Calculated properties

Within HSE06, Re substituting for Sc in 2H-ScCuO2 [P63/mmc] (12.5% Re) is found to have a computed energy separation between the highest filled and lowest empty states of 1.460 eV, a net magnetic moment of the simulation cell (spin only) of 2 μ_B and a largest on-site spin moment of 1.812 μ_B.
Within HSE06+D3(BJ), the neutral Te vacancy in AuAsTe [Pca2_1] (24-atom host supercell) is found to have a computed energy separation between the highest filled and lowest empty states of 0.157 eV.
Within HSE06, Fe at the Cu position in triclinic cupric tungstate (1/4 substitution) (remark: not the ground state) is found to have a computed energy separation between the highest filled and lowest empty states of 1.120 eV, a net magnetic moment of the simulation cell (spin only) of 7 μ_B and a largest on-site spin moment of 3.546 μ_B.
W at the Zn position in chalcopyrite zinc tin diarsenide (25% W doping) was studied in PBEsol, where its computed energy separation between the highest filled and lowest empty states equals 0.000 eV.
A neutral Te-on-Se antisite (site 3 of 3) in Hf2Se3Te [P2/m] (24-atom cell) was studied in vdW-DF-cx, where its computed energy separation between the highest filled and lowest empty states equals 0.000 eV.
A neutral Mg-on-Sn antisite (site 2 of 2) in MgSnSb [P1] (24-atom cell) was studied in PBEsol, where its computed energy separation between the highest filled and lowest empty states equals 0.000 eV.
Within r2SCAN+rVV10, the neutral O vacancy (next to 1 Fe and 3 Ti) in ferrous dititanate [P-1] (32-atom host supercell) is found to have a computed energy separation between the highest filled and lowest empty states of 0.428 eV.
Within r2SCAN+rVV10, Cr at the Se position (site 1 of 3) in zirconium triselenide [P2_1/m] (1/24 substitution) (remark: doubtful: the moment doesn't fit the electron count, so bands are partly filled on this k-mesh) is found to have a computed energy separation between the highest filled and lowest empty states of 0.000 eV.